| crystal | case | method | remark | result |
|---|---|---|---|---|
| Y in place of Hf at the 180° domain wall on (110) in polar orthorhombic (Pca21) Hf0.5Zr0.5O2 | with the tetragonal pattern reversed and the polar layers in register, cations ordered in planes that alternate along c, charge -1, defect at (0.5, 0.5, 0) of the non-polar parent's cell, one defect per 74 Å² of wall, wall moving with oxygen crossing the cation plane | HSE06 on r2SCAN+rVV10 geometries | not checked against measurements; depends on the cell's width | barrier for the same area of wall without the defect 0.283 eV |
| amorphous oxide with a metal composition of In:Ga:Zn = 2:1:3 | O atom (bonded to 3 In and 1 Zn; 3.97 Å from the defect) at interstitial H (charge -1; as a hydroxyl; nearest metals Ga at 2.4 Å, Zn at 2.5 Å, Zn at 2.5 Å, In at 2.5 Å and Zn at 2.6 Å) | r2SCAN | not checked against measurements; a learned potential made the glass; it may ionize in a larger cell; metals trap two of the electrons, and in HSE06 such forms are almost never as stable as charge +1; includes a lasting rearrangement of the glass; without the cell's charged background, about 0.2 eV higher per unit of positive charge; with the core hole its sign may differ | initial-state O 1s binding-energy shift (relative to its element's mean in the defect-free film) 0.42 eV; initial-state O 1s binding-energy shift (relative to the same atom without the defect) 0.15 eV |
| the gas-phase reaction BMe2(OtBu) → BMe2(OH) + Me2C=CH2 | - | transition-state theory on ωB97M(2)//PBE0-D3(BJ) | not checked against measurements | log10 of the high-pressure rate constant in s⁻¹ (200 °C) -11.6; log10 of the high-pressure rate constant in s⁻¹ (300 °C) -7.1; log10 of the high-pressure rate constant in s⁻¹ (400 °C) -4.0 |
| the gas-phase ion-pair formation e⁻ + WSF4 → WSF3⁺ + F⁻ + e⁻ | - | CCSD(T)//ωB97X-D3(BJ) | not checked against measurements | thermochemical threshold energy at 0 K 10.02 eV |
| OH adsorbed on Al-terminated theta-CuAl2(001) | - | RPBE//rev-vdW-DF2 | the same calculation in rev-vdW-DF2 missed its lab check | formation energy (against H2O(g) and H2(g)) -1.12 eV |
| gaseous SbS⁻ | triplet, anion of: antimony monosulfide | ωB97X-D3(BJ) | - | Hirshfeld charge on the Sb atom -0.40 e; Hirshfeld charge on the S atom -0.60 e; Hirshfeld spin population on the Sb atom 1.54; Hirshfeld spin population on the S atom 0.46 |
| aqueous reaction of HCl with Zr(OH)3-NH2 (a model cluster for the oxidised surface of zirconium nitride) that breaks the Zr–N bond | 3 further explicit waters, etchant at 1 mol/L, its parts already together, a path on which the metal first binds the new group | LC-ωPBE-D3(BJ)/SMD//B3LYP-D4 | this method missed its lab check; includes the metal's uptake of water; the metal may hold too few waters | Gibbs energy of the reactant complex relative to the separated reactants (25 °C) -141.2 kJ/mol; Gibbs energy of the first transition state relative to the separated reactants (Zr-Cl forms, 25 °C) -102.0 kJ/mol; Gibbs energy of the intermediate relative to the separated reactants (with the bond whole and a new group other than water on the metal, 25 °C) -141.2 kJ/mol; Gibbs energy of the second transition state relative to the separated reactants (Zr-N breaks, 25 °C) -83.3 kJ/mol; Gibbs energy of the product complex relative to the separated reactants (25 °C) -133.6 kJ/mol |
| amorphous In-Ga-Zn oxide (In:Ga:Zn = 1:3:6) | O atom (bonded to 3 Zn; 3.06 Å from the defect) at interstitial H (charge -1; as H on metal; nearest metals Zn at 1.7 Å, In at 1.9 Å, Zn at 2.8 Å, Zn at 2.9 Å and Zn at 3.2 Å) | r2SCAN | such values missed their lab check; a learned potential made the glass; usually not the lowest form at this charge | quadrupole coupling C_Q of ¹⁷O 4.65 MHz; field-gradient asymmetry η 0.42 |